Calculated properties

the gas-phase ligand exchange MoO2I2 + BCl3 → MoO2ClI + BCl2I by transition-state theory with Eckart tunneling on ωB97M-V//ωB97X-D3(BJ) (remark: not checked against measurements; a lower saddle may exist) → decadic logarithm of the fraction of reactive collisions in the infinite-pressure limit at 100 °C -14.0, decadic logarithm of the fraction of reactive collisions in the infinite-pressure limit at 200 °C -12.2, decadic logarithm of the fraction of reactive collisions in the infinite-pressure limit at 300 °C -11.0, decadic logarithm of the fraction of reactive collisions in the infinite-pressure limit at 400 °C -10.1
gas-phase formation of SnH3(CH3) and BH2CH3 from SnH2(CH3)2 and BH3 via ligand exchange by transition-state theory with Eckart tunneling on ωB97M-V//ωB97X-D3(BJ) (remark: not checked against measurements) → decadic logarithm of the fraction of reactive collisions in the infinite-pressure limit at 100 °C -8.6, decadic logarithm of the fraction of reactive collisions in the infinite-pressure limit at 200 °C -7.7, decadic logarithm of the fraction of reactive collisions in the infinite-pressure limit at 300 °C -7.0, decadic logarithm of the fraction of reactive collisions in the infinite-pressure limit at 400 °C -6.6
gas-phase proton-transfer reaction SiH(CH3)(OH)2 + H2O → SiH(OH)3 + CH4 by transition-state theory with Eckart tunneling on ωB97M-V//ωB97X-D3(BJ) (remark: this method missed its lab check on rates) → decadic logarithm of the fraction of reactive collisions in the infinite-pressure limit at 100 °C -26.6, decadic logarithm of the fraction of reactive collisions in the infinite-pressure limit at 200 °C -22.3, decadic logarithm of the fraction of reactive collisions in the infinite-pressure limit at 300 °C -19.4, decadic logarithm of the fraction of reactive collisions in the infinite-pressure limit at 400 °C -17.4
the gas-phase protolysis B(CH3)2(NH2) + NH3 → B(CH3)(NH2)2 + CH4 by transition-state theory with Eckart tunneling on ωB97M-V//ωB97X-D3(BJ) (remark: this method missed its lab check on rates) → decadic logarithm of the fraction of reactive collisions in the infinite-pressure limit at 100 °C -27.4, decadic logarithm of the fraction of reactive collisions in the infinite-pressure limit at 200 °C -22.7, decadic logarithm of the fraction of reactive collisions in the infinite-pressure limit at 300 °C -19.5, decadic logarithm of the fraction of reactive collisions in the infinite-pressure limit at 400 °C -17.2